Calculated properties

amorphous In-Ga mixed oxide with a molar In-to-Ga ratio of 1:2, O atom (bonded to 3 Ga; 2.85 Å from the defect) at an O vacancy (charge +2; the missing O was bonded to 2 In and 2 Ga; nearest metals In at 2.1 Å, Ga at 2.4 Å, Ga at 2.5 Å, In at 2.5 Å and Ga at 3.6 Å); r2SCAN meta-GGA (remark: not checked against measurements; a learned potential made the glass; without the cell's charged background, about 0.2 eV higher per unit of positive charge; with the core hole its sign may differ); initial-state O 1s binding-energy shift (relative to its element's mean in the defect-free film): 0.07 eV; initial-state O 1s binding-energy shift (relative to the same atom without the defect): 0.48 eV
polar orthorhombic (Pca21) HfO2 with Sc on 6.25% of the cation sites and Nb on 6.25% of the cation sites, stress-free, one quasi-random Hf28Sc2Nb2O64 cell, single domain, axis 1 the long one and 3 along the polarization as counted from fluorite; r2SCAN+rVV10 (remark: not checked against measurements); piezoelectric constant d33: -1.9 pm/V; piezoelectric constant d31: -3.1 pm/V; piezoelectric constant d32: -1.9 pm/V; piezoelectric constant d15: -2.8 pm/V; piezoelectric constant d24: 6.9 pm/V; piezoelectric constant d33,f of a clamped film (along c): -3.46 pm/V